Computed values

Ba5Pt2AlO11 in Pnma, orthorhombic
functional: DFT-r2SCAN
electric field gradient (EFG) Vzz at aluminum nuclei: -2.20 ×10²¹ V/m²
aluminum electric field gradient (EFG) asymmetry parameter: 0.66
magnitude of the Al quadrupole coupling constant: 7.81 MHz
highest NQR transition frequency for Al: 2.19 MHz

Sr2Zn3Ga2 in C2/m, monoclinic
functional: DFT-r2SCAN
electric field gradient (EFG) Vzz at strontium nuclei: 2.40 ×10²¹ V/m²
strontium electric field gradient (EFG) asymmetry parameter: 0.42
magnitude of the Sr quadrupole coupling constant: 17.7 MHz
highest NQR transition frequency for Sr: 2.91 MHz
electric field gradient (EFG) Vzz at gallium nuclei: 4.39 ×10²¹ V/m²
gallium electric field gradient (EFG) asymmetry parameter: 0.05

BaIrAgGe in P4/nmm, tetragonal
functional: DFT-r2SCAN
electric field gradient (EFG) Vzz at barium nuclei: -12.3 ×10²¹ V/m²
barium electric field gradient (EFG) asymmetry parameter: 0.00
magnitude of the Ba quadrupole coupling constant: 70.4 MHz
highest NQR transition frequency for Ba: 35.2 MHz
electric field gradient (EFG) Vzz at silver nuclei: 14.2 ×10²¹ V/m²
silver electric field gradient (EFG) asymmetry parameter: 0.00

LaMnAl11 in C2/m, monoclinic
functional: DFT-r2SCAN
electric field gradient (EFG) Vzz at lanthanum nuclei: -5.71 ×10²¹ V/m²
lanthanum electric field gradient (EFG) asymmetry parameter: 0.02
magnitude of the La quadrupole coupling constant: 28.5 MHz
highest NQR transition frequency for La: 6.10 MHz
electric field gradient (EFG) Vzz at manganese nuclei: 0.70 ×10²¹ V/m²
manganese electric field gradient (EFG) asymmetry parameter: 0.15

K3Ba2CeO6 in C2/m
functional: DFT-r2SCAN
electric field gradient (EFG) Vzz at barium nuclei: 20.7 ×10²¹ V/m²
barium electric field gradient (EFG) asymmetry parameter: 0.22
magnitude of the Ba quadrupole coupling constant: 118 MHz
highest NQR transition frequency for Ba: 59.6 MHz

MgFeSnF6 in C2
functional: r2SCAN+U
electric field gradient (EFG) Vzz at magnesium nuclei: 0.72 ×10²¹ V/m²
magnesium electric field gradient (EFG) asymmetry parameter: 0.38
magnitude of the Mg quadrupole coupling constant: 3.46 MHz
highest NQR transition frequency for Mg: 1.01 MHz
electric field gradient (EFG) Vzz at iron nuclei: 15.7 ×10²¹ V/m²
iron electric field gradient (EFG) asymmetry parameter: 0.10

CaAgBi2 in P4/mmm, tetragonal
functional: r2SCAN+rVV10
electric field gradient (EFG) Vzz at bismuth nuclei: 68.2 ×10²¹ V/m²
bismuth electric field gradient (EFG) asymmetry parameter: 0.53
magnitude of the Bi quadrupole coupling constant: 696 MHz
highest NQR transition frequency for Bi: 113 MHz

Y3ScPd2 in Immm, orthorhombic
functional: DFT-r2SCAN
electric field gradient (EFG) Vzz at scandium nuclei: 3.16 ×10²¹ V/m²
scandium electric field gradient (EFG) asymmetry parameter: 0.06
magnitude of the Sc quadrupole coupling constant: 16.8 MHz
highest NQR transition frequency for Sc: 3.60 MHz
electric field gradient (EFG) Vzz at palladium nuclei: -13.2 ×10²¹ V/m²
palladium electric field gradient (EFG) asymmetry parameter: 0.85

ZnPt2O6 in P-31m
functional: DFT-r2SCAN
electric field gradient (EFG) Vzz at zinc nuclei: 0.46 ×10²¹ V/m²
zinc electric field gradient (EFG) asymmetry parameter: 0.00
magnitude of the Zn quadrupole coupling constant: 1.36 MHz
highest NQR transition frequency for Zn: 0.408 MHz
electric field gradient (EFG) Vzz at oxygen nuclei: -10.0 ×10²¹ V/m²
oxygen electric field gradient (EFG) asymmetry parameter: 0.30

Pu2O(AsO4)2 in C2221, orthorhombic
functional: r2SCAN+U
electric field gradient (EFG) Vzz at arsenic nuclei: 5.61 ×10²¹ V/m²
arsenic electric field gradient (EFG) asymmetry parameter: 0.30
magnitude of the As quadrupole coupling constant: 42.2 MHz
highest NQR transition frequency for As: 21.4 MHz

C3H5BrCuN3S in P21/c, monoclinic
functional: r2SCAN+rVV10
electric field gradient (EFG) Vzz at copper nuclei: -2.43 ×10²¹ V/m²
copper electric field gradient (EFG) asymmetry parameter: 0.88
magnitude of the Cu quadrupole coupling constant: 12.9 MHz
highest NQR transition frequency for Cu: 7.24 MHz
electric field gradient (EFG) Vzz at sulfur nuclei: 21.5 ×10²¹ V/m²
sulfur electric field gradient (EFG) asymmetry parameter: 0.38

TiNbTe4 in C2/m, monoclinic
functional: r2SCAN+rVV10
electric field gradient (EFG) Vzz at titanium nuclei: -3.54 ×10²¹ V/m²
titanium electric field gradient (EFG) asymmetry parameter: 0.16
magnitude of the Ti quadrupole coupling constant: 21.2 MHz
highest NQR transition frequency for Ti: 4.52 MHz
electric field gradient (EFG) Vzz at niobium nuclei: -7.09 ×10²¹ V/m²
niobium electric field gradient (EFG) asymmetry parameter: 0.15